According to DFT-r2SCAN, orthorhombic Au2GeSb (Pmmn) has a ρλ along the worst axis of 11.4 ×10⁻¹⁶ Ω m².

According to DFT-r2SCAN, orthorhombic CmFe2AsN (Cmcm) has a principal EFG component Vzz at the N site of 0.75 ×10²¹ V/m², a quadrupole asymmetry parameter for nitrogen of 0.15, a N quadrupolar coupling magnitude of 0.372 MHz and a highest zero-field quadrupole resonance frequency of the N nuclei of 0.293 MHz.

According to r²SCAN+U+rVV10, NaFe2Cl8 (C2/m) has an effective mass mn* for electrons 25° away from [101] of 25 m_e.

At the r²SCAN+rVV10 level, I-copper(I) tetrathiomolybdate (I-42m) shows a formation enthalpy of -0.52 eV atom⁻¹.

At the DFT-r2SCAN level, rhombohedral Ti3RhS6 (R-3) shows a colour parameter L* of 67, a redness (a*) of 7, a CIE b* of 3 and a chroma C* of 8.

At the DFT-r2SCAN level, orthorhombic Pd3CaP (Aea2) shows a dNN(Pd–P) of 2.29 angstrom and a dNN(Ca–Pd) of 2.98 angstrom.

According to DFT-r2SCAN, HfPtZn2 (Cmcm) has a formation enthalpy of -0.68 eV atom⁻¹.

According to DFT-r2SCAN, Sc2NiIr3Si4 (P-4m2) has a bulk modulus B0 of 188 GPa.